Compound  Space group  System  Functional  Remark  Result
N on O's site near the interface of amorphous SiO2 on amorphous InGaZnO4  -  1.3 Å into the amorphous InGaZnO4 from interface 1  HISS  one site in one model; a metastable level in HSE06; includes a wider rearrangement of the stack; an unsure charge correction; its depth differs with its charge; the same calculation in HSE06 missed its lab check  thermodynamic charge-state transition energy (+7/+6) measured from the valence band top of amorphous InGaZnO4 2.17 eV; thermodynamic charge-state transition energy (+4/+3) measured from the valence band top of amorphous InGaZnO4 2.07 eV
RuCl2(CO)3 adsorbed on the Al-terminated RuAl(100) surface precovered with 14.9 Al atoms/nm²  -  lateral cell area: 1.07 nm²  optB88-vdW//rev-vdW-DF2  the same calculation in rev-vdW-DF2 missed its lab check on clean surfaces; it may split as it lands; an adsorbed state may be short-lived; the layer is metastable  change in E_ads with respect to the pristine surface (positive = less strongly bound) -0.01 eV
monoclinic ZrO2  P2_1/c  cadmium atom occupying a zirconium lattice site, defect charge -1, electron spin 1/2, point symmetry ~C1  DD-PBE0 on HSE06 geometries  this charge is never the stable one  integrated spin density summed over all Cd sites 0.02 electrons; integrated spin density summed over all O sites 1.01 electrons; integrated spin density summed over all Zr sites -0.03 electrons
monoclinic Ga2O3  -  fluorine-magnesium pair (F_O–Mg_Ga), charge +1, spin 1/2, on the O site with 3 Ga at a mean 1.91 Å and the Ga site with 6 O at a mean 2.00 Å, about C1 symmetry, nucleus: Ga with 4 O at 1.80 to 1.92 Å, 1.92 Å from the atom with the most spin  r2SCAN on HSE06 geometries  -  nuclear quadrupole coupling constant (NQCC) of gallium-69 29.3 MHz; net spin within the atom's Voronoi cell -0.006 electrons
vapor-phase abstraction reaction of SiH2I2 with oxygen atoms producing SiHI2 and OH  -  -  ωB97X-D3(BJ)  -  entropy of reaction at 298 K and 1 bar 31.8 J/(mol K); ZPE contribution to the enthalpy of reaction -2.1 kJ mol⁻¹
indium zinc oxide (amorphous, 1 In per 5 Zn)  -  Zn atom (with a share of the trapped electrons; neighbours O at 2.00, 2.04 and 2.09 Å; nearest metal Zn at 2.60 Å; 4.53 Å from the defect) at interstitial H (charge -1; as a hydroxyl; nearest metals Zn at 2.5 Å, Zn at 2.5 Å, Zn at 2.5 Å, Zn at 2.6 Å and Zn at 3.1 Å)  DFT-r2SCAN  a learned potential made the glass; it may ionize in a larger cell; metals trap two of the electrons, and in HSE06 such forms are almost never as stable as charge +1  increase in s-electron count within the atomic sphere relative to the same atom without the defect 0.07
gaseous Mo(acac)3  -  name: tris(acetylacetonato)molybdenum  G0W0@ωB97X-D3(BJ)//ωB97X-D3(BJ)  not checked against measurements  binding energy of occupied level 7 counted down from the HOMO, degenerate levels counted once 10.7 eV; binding energy of occupied level 8 counted down from the HOMO, degenerate levels counted once 11.0 eV; binding energy of occupied level 9 counted down from the HOMO, degenerate levels counted once 12.0 eV; binding energy of occupied level 10 counted down from the HOMO, degenerate levels counted once 12.5 eV; binding energy of occupied level 11 counted down from the HOMO, degenerate levels counted once 12.5 eV; binding energy of occupied level 12 counted down from the HOMO, degenerate levels counted once 12.9 eV
indium gallium oxide (amorphous, 1 In per 2 Ga)  -  O atom (bonded to 1 In and 3 Ga; 3.11 Å from the defect) at interstitial H (charge -1; as a hydroxyl; nearest metals Ga at 2.5 Å, Ga at 2.6 Å, In at 2.8 Å, In at 3.0 Å and In at 3.1 Å)  DFT-r2SCAN  such values missed their lab check; a learned potential made the glass; metals trap two of the electrons, and in HSE06 such forms are almost never as stable as charge +1; includes a lasting rearrangement of the glass  ¹⁷O quadrupole coupling C_Q (eQV_zz/h) 2.66 MHz; η_Q 0.39
AlN(0001), with three F for every four top Al atoms  -  C atom (in C3H9Si; bonded to 3 H and Si; one of 3 alike) of reacted SiMe3Cl (split into C3H9Si (on F) and Cl (on Al)), coverage 1.00 per nm²  HSE06 ΔSCF on r2SCAN+rVV10 geometries  its lab check passed, but had no case like this; the slab has an unscreened polarization field; the slab's own field lowers the top's lines by roughly 0.55 eV against the substrate's; other products may be lower  BE(C 1s) relative to E_vac of the surface prior to adsorption (single-line experimental calibration) 289.36 eV
shorted parallel-plate capacitor made of (0001)-oriented WZ Al0.67Sc0.33N and (111)-oriented, titanium-terminated TiN electrodes  -  8 cation planes thick, ordered alloy with zigzag chains of the rarer cation, rock-salt TiN strained to fit the film, abrupt single-domain model, with 1/3 N removed and 1/3 O added for each outermost cation at its top interface  PBEsol on r2SCAN+rVV10 geometries  not checked against measurements; the electrode is strained by up to 5.6%; a band edge may be pinned at the Fermi level; such voltages were far off in lab checks, mostly with the wrong sign  built-in voltage V_bi (top minus bottom electron barrier, D = 0) -0.53 V
Os2Al3  I4/mmm  freestanding 1.76 nm (110) film, thickness of 8 atomic planes  RPBE on rescaled r2SCAN geometries  this method missed its lab check on elements' work functions  Φ 4.69 eV
amorphous In-Zn oxide (In:Zn = 1:1)  -  O atom (neighbours Zn at 1.93 Å (which has 4 O), Zn at 1.95 Å (4 O), Zn at 2.17 Å (4 O), In at 2.20 Å (5 O); 2.61 Å from the defect) at an O vacancy (charge +2; the missing O was bonded to 1 In and 3 Zn; nearest metals In at 1.9 Å, Zn at 2.2 Å, Zn at 2.6 Å, Zn at 3.0 Å and Zn at 3.3 Å)  LAK ΔSCF on r2SCAN geometries  not checked against measurements; a learned potential made the glass; includes a lasting rearrangement of the glass; without the cell's charged background, about 0.2 eV higher per unit of positive charge  ΔBE(O 1s) relative to the O mean in the defect-free film 0.18 eV
one Si atom on free-standing monolayer 1H-MoS2 with two S vacancies, one in each face and as close as they can be  -  -  r2SCAN+rVV10  bonds of the sheet break open; only between two bound sites, not for getting free; assumes that the spin changes freely  ZPE correction to E_a for passing through the sheet, from the adsorbed configuration -0.01 eV
complexation equilibrium [Cd(C2O4)(H2O)4](aq) + C2O4²⁻(aq) ⇌ [Cd(C2O4)2(H2O)2]²⁻(aq) + 2 H2O  -  ligand, in any protonation state: oxalate  r2SCAN-D4/SMD//B3LYP-D4 with no outer waters  the same calculation in ωB97M-V/SMD missed its lab check; the method's mean absolute error on like measurements is 10.1 log units  log10 of the complex formation constant at 25 °C 9.3
GaP (F-43m) with Mg on 6.25% of the Ga sites (1.5×10²¹ cm⁻³)  -  periodic array of neutral dopants, at the undoped r2SCAN lattice, no spin-orbit coupling  TASK on r2SCAN geometries  not checked against measurements  free-hole count per dopant 1
indium gallium oxide (amorphous, 1 In per 5 Ga)  -  O atom (bonded to 3 Ga; 3.15 Å from the defect) at interstitial H (charge +1; as a hydroxyl; nearest metals Ga at 2.4 Å, In at 2.6 Å, Ga at 2.7 Å, Ga at 2.9 Å and Ga at 3.0 Å)  HSE06 on r2SCAN geometries  such values missed their lab check; a learned potential made the glass  ¹⁷O quadrupole coupling C_Q (eQV_zz/h) 7.02 MHz
substrate-free Hf0.5Zr0.5O2 film with a thickness of 6 cation layers, cut parallel to the (001) plane of the polar Pca21 crystal  -  polar axis c, Hf and Zr in alternate planes, 1×2 cell, with 2 × (OH⁻ added on the positive face and H⁺ added on the negative face), doped with 1 Ta for Hf and 1 N for O per 53 Å² cell, dopants in the outermost cation layer at the polarization's negative face  r2SCAN+rVV10  not checked against measurements  E_sol (monoclinic TaON consumed, monoclinic HfO2 released) -0.611 eV per Ta
amorphous SiO2 of low density  -  reaction Si-O + HCl → Si-Cl + H-O of one molecule with one Si-O bond, at one 1.62 Å bond picked for a low transition state, with the attacked Si bonded to 4 O, and the leaving O to 2 Si at an angle of 123° to the bond, in the product  r2SCAN+rVV10  the glass is a bond-switching model; the attacked bond doesn't fully break  partial charge of the attacked silicon from Bader analysis 3.21 e; Bader charge on the leaving O atom -1.52 e; net Bader charge on the reacting molecule's Cl -0.74 e; Bader charge of the transferred hydrogen 0.68 e
Ar diffusion in fcc Rh (bulk)  -  -  RPBE  the same calculation in r2SCAN missed its lab check  migration energy of the substitutional argon–rhodium vacancy complex 2.16 eV
an O vacancy with added H and OH near the interface of SiO2 on Si(001) (model 3)  -  5.6 Å into the amorphous SiO2 from interface 1  HISS  one site in one model; shallow levels aren't counted; a lower structure may be missing  equilibrium charge state for any Fermi level position in the Si gap 0.00 e
GaP:Ge (F-43m, N_Ge = 3.9×10²⁰ cm⁻³, 1.56% of Ga sites)  -  neutral dopants on a regular lattice, r2SCAN cell of the dopant-free crystal, SOC off  LAK on r2SCAN geometries  not checked against measurements; its carriers are neither clearly free nor bound; the conduction band edge is ill-defined  shift upon doping of the lowest component of the split minority-spin CBM -0.098 eV; share of the minority-spin CBM spectral weight carried by the lowest split level 58 %; doping-induced energy shift of the second-lowest CBM sublevel, minority spin 0.048 eV; minority-spin spectral weight of the second-lowest level of the split conduction band edge 37 %
HfZrO4  Pc  rhodium atom occupying a hafnium lattice site, polar orthorhombic phase, Hf and Zr in alternate (001) planes, charge 0, spin 1/2, about C1 symmetry, nucleus: Rh with 6 O at 1.94 to 2.09 Å, part of the defect and with the most spin  r2SCAN on HSE06 geometries  -  net spin within the atom's Voronoi cell 0.667 electrons
reaction AlCl* → Al* + Cl* on Al/Rh-terminated RhAl(110) precovered with 5.9 Cl per nm²  -  lateral cell area: 1.01 nm²  r2SCAN+rVV10//rev-vdW-DF2  the same calculation in rev-vdW-DF2 missed its lab check on clean surfaces' barriers; an adsorbed state may be short-lived; only an estimate, as no saddle converged  transition-state energy relative to the adsorbed reactant 1.60 eV; transition-state energy relative to the separately adsorbed products 0.15 eV
amorphous HfO2 with 6.7 OH per nm²  -  reaction O-AlMe2* + H2O → O-AlMe(OH)* + CH4 (co-reactant's ligand exchange; following O-H* + AlMe3 → O-AlMe2* + CH4; the grafted Al is bonded to one O and one OH of the surface), 1.19 nm² cell  RPBE//r2SCAN+rVV10  not checked against measurements; one patch of a glass that a learned potential made; other bonds change too  reaction energy after desorption of the gaseous product, relative to the separated reactants -0.82 eV; reaction energy to the adsorbed product state, referenced to the separated reactants, before desorption -0.73 eV; energy of desorption of the gaseous product -0.09 eV
reactant complex of the gas-phase ligand exchange Ru(CH3)Cp(CO)2 + Zn(C2H5)2 → Ru(C2H5)Cp(CO)2 + Zn(C2H5)(CH3)  -  singlet spin state  PBE0-D3(BJ)//ωB97X-D3(BJ)  not checked against measurements  enthalpy change from the free reactants at 298 K -15.9 kJ mol⁻¹
gaseous CH2OH  -  name: hydroxymethyl radical  binary-encounter-Bethe (BEB) theory on G0W0 levels//ωB97X-D3(BJ)  this method missed its lab check  maximum of the total ionization cross section σ_ion(E) for electron collisions 4.88 Å²
the gas-phase ligand exchange MoH(O)2Br + AlH3 → MoH2(O)2 + AlH2Br  -  -  CCSD(T)//ωB97X-D3(BJ)  not checked against measurements  enthalpy of reaction at 298 K -2.3 kJ mol⁻¹
gaseous XeF4  -  name: xenon tetrafluoride  binary-encounter-Bethe (BEB) theory on G0W0 levels//ωB97X-D3(BJ)  not checked against measurements  total ionisation cross section σ_ion for 15 eV electrons 0.139 Å²; total ionisation cross section σ_ion for 20 eV electrons 1.43 Å²; total ionisation cross section σ_ion for 30 eV electrons 4.21 Å²; total ionisation cross section σ_ion for 50 eV electrons 7.22 Å²; total ionisation cross section σ_ion for 70 eV electrons 8.45 Å²; total ionisation cross section σ_ion for 100 eV electrons 8.97 Å²
gas-phase abstraction Sc(MeCp)3 + CH3 → Sc(cyclo[C(CH2)CHCHCHCH])(MeCp)2 + CH4  -  -  ωB97X-D3(BJ)  -  Hirshfeld charge q(Sc) in the first product 0.38 e; C–H internuclear separation for the new bond in the second-listed product 1.10 Å; Mayer bond order (MBO) of the newly formed C–H bond in the second product 1.00; partial atomic charge of carbon in the second product (Hirshfeld method) -0.17 e
the reaction CH3OH* → CH2OH* + H* on Mo(110) precovered with 2.9 (CH3)3CN per nm²  -  1.75 nm² cell  RPBE//rev-vdW-DF2  the reactant is unbound in this method, so this means little  transition-state energy relative to the adsorbed reactant 0.97 eV
lanthanum- and scandium-doped Pca2_1 ZrO2 with the two dopants on 3.12% and 3.12% of the cation sites respectively and 1.56% of the O sites vacant for charge compensation  -  zero external stress, one special quasi-random Zr30LaScO63 cell, domain-wall-free switching with interchange of the spacer and polar layers  r2SCAN+rVV10  -  anion switching displacement relative to the cations (mean) 0.529 Å; effective charge per anion over the polarisation reversal path -1.96 e
SiO2 on Si0.75Ge0.25(001) strained to Si  -  Si dangling bond (backed by two Si and one Ge, a centre of the Pb family) with As in place of the Si near the interface, 0.9 Å into the Si0.75Ge0.25 from interface 1  DFT-HSE06  one site in one model; shallow levels aren't counted  defect charge q stable over the whole Si0.75Ge0.25 bandgap 0.00 e